Calculated properties

At the G₀W₀@r²SCAN level, NaVF$_6$ (space group R$\bar{3}$) shows a lowest direct QP gap from one-shot GW starting from r2SCAN of 7.09 eV and a ΔE$_g$ (direct minus fundamental, G0W0 from r²SCAN) of 0.01 eV.

At the r²SCAN+rVV10 level, LuNbO$_4$ (space group Cmm2) shows a formation enthalpy of -3.36 eV/atom.